Computed values

With rev-vdW-DF2, we obtain for CHOH/RuAl(110) with mixed Al/Ru termination a d_min(C–Ru), adsorbate C to surface Ru of 2.02 Å, a d_min(C–Al), adsorbate C to surface Al of 2.43 Å, a d_min(O–Al), adsorbate O to surface Al of 1.98 Å, a C-H bond length of the adsorbed species of 1.10 Å, a C-O bond length of the adsorbed species of 1.55 Å and an O-H bond length of the adsorbed species of 0.98 Å.